Simulation summary

CuYS2 (P3m1, trigonal) by OFR2 => theoretical band gap 1.5 eV
NOClF4 (I4cm, tetragonal), external pressure of 1 GPa by PBEsol+D3 => average electron effective mass 2.30 m_0